First-principles data

DFT (r2SCAN) gives the thulium gallium silicide Tm₄Ga₃Si (Pmm2) a D_calc of 8.60 g/cc, an E_compound − E_competing phases of 2 meV atom⁻¹ and a density of states at the Fermi level of 0.53 per eV per atom.

DFT (r2SCAN) predicts that Si₂BP (I2₁2₁2₁) has a total magnetic moment per atom of 0.00 Bohr magnetons per atom.

hybrid DFT (HSE06) predicts that Ca₁₈Ga₁₇BSe₁₈S₂₇ (P3m1) has a theoretical band-gap energy of 1.85 eV.

DFT (r2SCAN) predicts that GaGeO3 (P-31m) has a D_calc of 5.08 g/cc, an E_compound − E_competing phases of 44 meV atom⁻¹ and a cohesion energy of 4.87 eV per atom.